Computed values

Calculations on Ca$_4$P$_2$ClBr in P2/m with DFT-r2SCAN yield a mean distance d$_{avg}$ of the 6 nearest atoms from the Ca site of 2.984 Å. Calculations on CaV2O6 in C2/m with DFT-PBEsol yield a mean distance d$_{avg}$ of the 6 nearest atoms from the Ca site of 2.329 Å. With DFT-PBEsol, we obtain for PbCaS$_2$ in C2/m a mean distance d$_{avg}$ of the 6 nearest atoms from the Ca site of 2.837 Å. With r2SCAN+rVV10, we obtain for Au$_2$CaF$_8$ in C2/m a mean distance d$_{avg}$ of the 6 nearest atoms from the Ca site of 2.261 Å.